First-principles data

According to harmonic transition-state theory on rev-vdW-DF2, MoF6* + Al* → MoF5* + AlF* on Mo(321) (5.4 Al/nm² precoverage) (lateral cell area: 1.11 nm²) (remark: this method missed its lab check on clean surfaces' barriers; a lower minimum lies just before the saddle; may be too fast, as any rise to the separated fragments isn't counted; further bonds break past the saddle) has a log10 of the forward rate constant in s⁻¹ at 200 °C, per site at unit coverages of 10.8, a log10 of the forward rate constant in s⁻¹ at 300 °C, per site at unit coverages of 11.2 and a log10 of the forward rate constant in s⁻¹ at 400 °C, per site at unit coverages of 11.5.